Simulation summary

Q: What does optB88-vdW//PBE0-D3(BJ) give for the gas-phase reaction cyclo[CH(CH2CH3)CH2CH2CH2CH2] → cyclo[C(CH2CH3)CH2CH2CH2CH] + H2 (remark: not checked against measurements)?
A: The enthalpy of reaction at 298 K is 89.1 kJ/mol.